When Na4SiO4 (Cmcm) is calculated with r²SCAN, the net moment is 0.0 μB/atom. We ran r²SCAN on GaAcGe (I-4m2) and found that its net moment is 0.0 μB/atom. We ran r²SCAN on TaMgN2 (R-3m) and found that its net moment is 0.0 μB/atom. When Os2TaEr (P4/mmm) is calculated with r²SCAN (remark: 4f moments left out), the net moment is 0.0 μB/atom.